Simulation summary

At the a learned potential level, tetragonal Zn-Al compound ZnAl (P4/nmm, #129) shows a lowest two-atom swap energy from a machine-learned potential (MLIP-relaxed cells, no DFT relaxation) of 0.08 eV and a machine-learned potential energy difference, lowest competing ordering minus the given structure, in cells relaxed by that potential and not by DFT (smallest cells, or any size if clearly below that structure) of 1 meV per atom.

At the a learned potential level, trigonal barium strontium arsenide (Ba<sub>3</sub>SrAs<sub>2</sub>) (P-3m1, #164) (pair: Ba Sr) shows a lowest two-atom swap energy from a machine-learned potential (MLIP-relaxed cells, no DFT relaxation) of 0.00 eV and a machine-learned potential energy difference, lowest competing ordering minus the given structure, in cells relaxed by that potential and not by DFT (smallest cells, or any size if clearly below that structure) of -3 meV per atom.

At the a learned potential level, hexagonal strontium beryllium gallium silicide (Sr<sub>2</sub>BeGa<sub>2</sub>Si) (P-6m2, #187) (pair: Ga Si) shows a lowest two-atom swap energy from a machine-learned potential (MLIP-relaxed cells, no DFT relaxation) of 0.45 eV and a machine-learned potential energy difference, lowest competing ordering minus the given structure, in cells relaxed by that potential and not by DFT (smallest cells, or any size if clearly below that structure) of 91 meV per atom.

According to a learned potential, Ta2V3Ga (P63/mmc) (pair: Ga V) has a lowest two-atom swap energy from a machine-learned potential (MLIP-relaxed cells, no DFT relaxation) of -0.16 eV and a machine-learned potential energy difference, lowest competing ordering minus the given structure, in cells relaxed by that potential and not by DFT (smallest cells, or any size if clearly below that structure) of -2 meV per atom.

At the a learned potential level, tetragonal Pt-Cd-Zn compound Pt<sub>2</sub>CdZn (P4/mmm, #123) (pair: Cd Zn) shows a lowest two-atom swap energy from a machine-learned potential (MLIP-relaxed cells, no DFT relaxation) of 0.61 eV and a machine-learned potential energy difference, lowest competing ordering minus the given structure, in cells relaxed by that potential and not by DFT (smallest cells, or any size if clearly below that structure) of 6 meV per atom.

At the a learned potential level, tetragonal zirconium titanium arsenide (ZrTi<sub>3</sub>As<sub>2</sub>) (I4/mmm, #139) (pair: Ti Zr) shows a lowest two-atom swap energy from a machine-learned potential (MLIP-relaxed cells, no DFT relaxation) of -0.05 eV and a machine-learned potential energy difference, lowest competing ordering minus the given structure, in cells relaxed by that potential and not by DFT (smallest cells, or any size if clearly below that structure) of -11 meV per atom.

According to a learned potential, Nb4CoBe (P4/mcc) (pair: Be Co) has a lowest two-atom swap energy from a machine-learned potential (MLIP-relaxed cells, no DFT relaxation) of -0.27 eV and a machine-learned potential energy difference, lowest competing ordering minus the given structure, in cells relaxed by that potential and not by DFT (smallest cells, or any size if clearly below that structure) of -18 meV per atom.